| formula | space group | case | functional | remark | result |
|---|---|---|---|---|---|
| hexagonal molybdenum monocarbide (MoC) | P-6m2 | Cr interstitial | DFT (r2SCAN) | - | QTAIM atomic charge q(Cr) 0.40 e; μ(Cr) 0 μ_B; Ω_rel 13.2 Å^3; closest Cr-C contact 2.14 angstrom; closest Cr-Mo contact 2.25 angstrom |
| Cr dissolved interstitially in amorphous silicon nitride SiN:H with 20% H | - | charge 0, mean over cells | DFT (r2SCAN) | the glass is a bond-switching model | Bader charge of Cr at the transition state of migration 1.05 e; net spin moment at the migration saddle point 4 μ_B; shortest interatomic distance to Cr at the migration transition state 1.75 angstrom; strain energy of the amorphous host at the migration saddle point 4.55 eV |